Computed values

PBEsol run on SrYAg₂ in No. 123 finished: elastic constant C33 = 80.83 GPa, elastic constant C44 = 22.21 GPa, Drude plasma energy (mean over directions) = 4.683 eV, Drude plasma energy (in the basal plane) = 4.876 eV, Drude plasma energy (along c) = 4.270 eV, resistivity times mean free path, ρλ (mean over directions) = 11.72 10⁻¹⁶ Ω m²
PBEsol run on Ta₄ZnAlN₂ in No. 187 finished: elastic constant C33 = 331.1 GPa, elastic constant C44 = 128.9 GPa, Poisson's ratio (Hill average) = 0.319, longitudinal speed of sound in a polycrystal = 5.162 km/s, transverse speed of sound in a polycrystal = 2.664 km/s, elastic Debye temperature = 372.4 K